Simulation summary

Calculations on C on Sb's site in Sr3SbBO3 (P63/mmc) with r²SCAN with HSE06 band edges yield a full width at half maximum of the emission band at 300 K for hole capture at charge -1 of 0.44 eV.
With DD-RSH-CAM, we obtain for a vacant P site (VP) in CuAu-ordered In0.5Ga0.5P a full width at half maximum of the emission band at 300 K for hole capture at charge 0 of 0.34 eV.
Calculations on the La self-interstitial (La_i) in La2TiO5 (Pnma, orthorhombic) with r²SCAN with HSE06 band edges (remark: further charges may be stable) yield a full width at half maximum of the emission band at 300 K for hole capture at charge +2 of 0.60 eV.
Calculations on a Se-on-Cl substitution (SeCl) in heidornite (Na2Ca3B5O8(SO4)2(OH)2Cl) with r²SCAN with HSE06 band edges yield a spectral width of the emission at T = 300 K (e⁻ capture, initial q = 0) of 0.82 eV.
Calculations on a Si-on-P substitution (SiP) in Na3BP2 (P2_1/c, monoclinic) (site 4e at 0.0 0.72 0.36) with r²SCAN with HSE06 band edges yield a spectral width of the emission at T = 300 K (e⁻ capture, initial q = 0) of 0.38 eV.
With r²SCAN+rVV10 with HSE06 band edges, we obtain for a vacant Cd site (VCd) in ordered Mg0.5Cd0.5Te (P-4m2, tetragonal) (remark: further charges may be stable) a spectral width of the emission at T = 300 K (e⁻ capture, initial q = -1) of 0.36 eV.
With r²SCAN with HSE06 band edges, we obtain for C vacancy in Y4C7 (P21/c) (site 4e at 0.21 0.12 0.95) (remark: further charges may be stable) a spectral width of the emission at T = 300 K (e⁻ capture, initial q = +3) of 0.32 eV.
Calculations on an In-on-Ag antisite (InAg) in silver indium tungstate (P2/c, monoclinic) with r²SCAN with HSE06 band edges (remark: further charges may be stable) yield a full width at half maximum of the emission band at 300 K for hole capture at charge 0 of 0.48 eV.
With r²SCAN with HSE06 band edges, we obtain for O vacancy in MgCd7O8 (P3m1) (site 1b at 1/3 2/3 0.89) (remark: further charges may be stable; Its formation energy is below zero at every Fermi level, so either the crystal takes up this defect in bulk, or a competing phase that would limit it isn't listed) a full width at half maximum of the emission band at 300 K for hole capture at charge 0 of 0.34 eV.
Calculations on a Nb-on-Ti substitution (NbTi) in Ti(SeO3)2 (P2_1/c, monoclinic) with r²SCAN with HSE06 band edges (remark: further charges may be stable) yield a full width at half maximum of the emission band at 300 K for hole capture at charge 0 of 0.64 eV.
Calculations on As vacancy in CuAu-ordered GaAlAs2 (P-4m2) with r²SCAN with HSE06 band edges (remark: further charges may be stable) yield a full width at half maximum of the emission band at 300 K for hole capture at charge 0 of 0.33 eV.
Calculations on B on Se's site in chalcopyrite CuBSe2 (I-42d) with r²SCAN with HSE06 band edges (remark: further charges may be stable) yield a full width at half maximum of the emission band at 300 K for hole capture at charge -2 of 0.44 eV.
Calculations on a vacant As site (VAs) in zinc diarsenide (P4_32_12, tetragonal) (site 8b at 0.0 0.98 0.87) with r²SCAN with HSE06 band edges yield a full width at half maximum of the emission band at 300 K for hole capture at charge -1 of 0.30 eV.
Calculations on a Ge-on-Al antisite (GeAl) in topaz-type Al2GeO4F2 with r²SCAN with HSE06 band edges yield a full width at half maximum of the emission band at 300 K for hole capture at charge -1 of 0.83 eV.
With r²SCAN with HSE06 band edges, we obtain for the Ga self-interstitial (Ga_i) in ordered In0.125Ga0.875N (Cm, monoclinic) a full width at half maximum of the emission band at 300 K for hole capture at charge +2 of 0.51 eV.
Calculations on F on O's site in ZnPt3O6 (Cmmm) (site 4j at 0 0.15 0.5) with r²SCAN with HSE06 band edges (remark: further charges may be stable) yield a spectral width of the emission at T = 300 K (e⁻ capture, initial q = +1) of 0.30 eV.